We ran r2SCAN on Ag3AsO4 [R3c, no. 161] (+1% uniaxial strain along [11-20]) and found that its cell parameter along the c axis is 10.55 angstrom, its density ρ is 6.611 g/cm3, its average nearest-neighbor distance is 1.919 angstrom, its minimum first-shell distance around As is 1.696 angstrom, its distance from arsenic to the furthest atom in its first coordination sphere is 1.717 angstrom and its average transverse strain is -0.424 %. Measurements on unstrained Ag3AsO4 (P-43n) find a density of 6.657 g/cm³ (298 K).
When MnV [Pm-3m, no. 221] is calculated with PET-OMat-S (machine-learned potential), the vL (polycrystal) is 7.113 km s⁻¹, the S-wave velocity of the polycrystalline material is 3.942 km s⁻¹ and the ΘD (elastic) is 573.5 K.
We ran SevenNet-0 (machine-learned potential) on Cu3IrIn8 [Pm-3m, no. 221] (at 4.5 GPa) and found that its atomic volume is 21 Å³ per atom.
We ran rSCAN on LaO2 [Fm-3m] and found that its mean density of states in a window of roughly ±0.2 eV centred on EF is 1.886 states/eV per atom and its mean Fermi velocity ⟨vF⟩ is 1.635 10⁵ m/s.